crystal; symmetry; functional; canting angle of the magnetic moments [degrees]; weak ferromagnetic moment per magnetic atom [Bohr magnetons]
FeMoF6; P2/c; r2SCAN+U with spin-orbit coupling; 0.48; 0.036
NaRuO3; Pnma; r2SCAN with spin-orbit coupling; 0.25; 0.005